Calculations on a C atom (bonded to 2 H and 2 C; C-C 1.51 to 1.52 Å) of intact adsorbed (benzene)(1,3-cyclohexadiene)ruthenium on dried a-SiO<sub>2</sub> slab with a free OH coverage of 1.4 nm⁻² and strained Si exposed at the surface (coverage 0.69 per nm²) with r2SCAN ΔSCF on r2SCAN+rVV10 geometries (remark: its lab check passed, but had no case like this; one small patch, and a learned potential made the glass; the surface is metastable, as it has a lower form) yield a C 1s binding energy (referenced to the vacuum level of the adsorbate-free surface, calibrated to one measured line) of 291.35 eV. Calculations on a C atom (in CH3Al; bonded to 3 H and Al) of the adsorbed product of the step O-H* + O-AlMe2* → (O)2AlMe* + CH4 (earlier: AlMe3 monomer binds at O-H and loses Me as CH4) on a-Ta<sub>2</sub>O<sub>5</sub> (4.7 OH/nm²) (coverage 0.79 per nm²) with HSE06 ΔSCF on r2SCAN+rVV10 geometries (remark: its lab check passed, but had no case like this; one small patch, and a learned potential made the glass; the surface is metastable, as it has a lower form; the product may have lower forms) yield a C 1s binding energy (referenced to the vacuum level of the adsorbate-free surface, calibrated to one measured line) of 288.26 eV. Calculations on a C atom (bonded to 3 H, and to Ti of the surface) of intact adsorbed CH3 on bare TiN(100) (coverage 0.86 per nm²) with PBEsol ΔSCF on r2SCAN+rVV10 geometries (remark: its lab check passed, but had no case like this; the hole is probably overscreened in this small cell) yield an E<sub>B</sub>(C 1s) (E<sub>F</sub> = 0, calibrated to one experimental line) of 283.13 eV. Calculations on a C atom (bonded to H, O and 2 C; one of 4 alike) of intact adsorbed Hf(OiPr)4 on a-Al<sub>2</sub>O<sub>3</sub> (7.2 OH/nm²) (coverage 0.45 per nm²) with PBEsol ΔSCF on r2SCAN+rVV10 geometries (remark: its lab check passed, but had no case like this; one small patch, and a learned potential made the glass; the surface is metastable, as it has a lower form) yield a C 1s binding energy (referenced to the vacuum level of the adsorbate-free surface, calibrated to one measured line) of 290.98 eV.